Simulation summary

We ran DFT-PBEsol on TaWTi2Si4 (Pmm2, no. 25) ((100)-plane biaxial strain: -1%) and found that its average DOS within approximately ±0.2 eV of the Fermi level is 0.440 states/eV per atom, its energy relative to the unstrained structure is 2.528 meV/atom and its mean biaxial stress (tension positive) is -2.554 GPa.

When an atomically thin sheet of NbSSe (in-plane εxx = εyy = -0.5%) is calculated with DFT-PBEsol, the average DOS within approximately ±0.2 eV of the Fermi level is 0.881 states/eV per atom, the energy relative to the unstrained structure is 0.888 meV/atom and the mean in-plane stress (σxx + σyy)/2 (negative in compression) is -0.711 N/m.

We ran DFT-PBEsol on Th3Si2 (P4/mbm, no. 127) and found that its average DOS within approximately ±0.2 eV of the Fermi level is 0.810 states/eV per atom.

When Sb2Se (P4/nmm, no. 129) is calculated with DFT (LDA), the average DOS within approximately ±0.2 eV of the Fermi level is 0.442 states/eV per atom.

When ZrNb2RuSi4 (Pm) is calculated with DFT-PBEsol, the average DOS within approximately ±0.2 eV of the Fermi level is 0.593 states/eV per atom.

When LaAuAl3 (I4mm, no. 107) is calculated with DFT (LDA), the average DOS within approximately ±0.2 eV of the Fermi level is 0.268 states/eV per atom.

When CuFe5Pt2 (Cmmm) is calculated with WC, the average DOS within approximately ±0.2 eV of the Fermi level is 0.799 states/eV per atom, the degree of spin polarisation around EF is -61.52 % and the highest spin moment of any atom is 2.830 μ_B.

We ran DFT-PBEsol on TiWGe (P-62m, no. 189) and found that its average DOS within approximately ±0.2 eV of the Fermi level is 0.882 states/eV per atom.

When Ge5Si2C3 (Cm, no. 8) is calculated with LAK, the average DOS within approximately ±0.2 eV of the Fermi level is 0.246 states/eV per atom.

When CuBiS2 (P4/mmm, no. 123) is calculated with DFT-PBE, the average DOS within approximately ±0.2 eV of the Fermi level is 0.340 states/eV per atom and the ⟨vF⟩ is 3.190 10⁵ m/s.

We ran rev-vdW-DF2 on WZrSe3Te (P3m1, no. 156) and found that its average DOS within approximately ±0.2 eV of the Fermi level is 0.275 states/eV per atom.

When BaSrNbTiO6 (Pmmm, no. 47) is calculated with DFT-r2SCAN, the average DOS within approximately ±0.2 eV of the Fermi level is 0.224 states/eV per atom.

When TiTaCo6 (P4/mmm, no. 123) is calculated with DFT-PBEsol, the average DOS within approximately ±0.2 eV of the Fermi level is 1.058 states/eV per atom.

We ran PW91 on Co2MoVSb4 (P-6m2, no. 187) and found that its average DOS within approximately ±0.2 eV of the Fermi level is 0.775 states/eV per atom.

When Sn2TiTaO6 (Pmm2, no. 25) ((001)-plane biaxial strain: +1%) is calculated with DFT-r2SCAN, the average DOS within approximately ±0.2 eV of the Fermi level is 0.312 states/eV per atom, the energy relative to the unstrained structure is 1.759 meV/atom and the mean biaxial stress (tension positive) is 1.729 GPa.

We ran DFT-PBE on Au3In2Sb (C2/m, no. 12) and found that its average DOS within approximately ±0.2 eV of the Fermi level is 0.355 states/eV per atom.